We ran PBEsol on a (100) surface slab of SnScSr (~7 Å thick, indexed on the ordered crystal's axes, outermost Sc replaced by Zr) and found that its vacuum work function is 3.37 eV.
We ran r2SCAN on a (100)-oriented surface of tetragonal AlPtLaSi2 (No. 107) (slab thickness = 6.5 Å) and found that its vacuum work function is 3.93 eV.